DFT results

ωB97M-V//ωB97X-D3(BJ) predicts that the dissociation of gas-phase HfCl3(NC4H8)⁺ into HfCl2(NC4H8)⁺ and Cl (ligand: pyrrolidino) (remark: not checked against measurements) has a dissociation energy D_0 of 3.78 eV.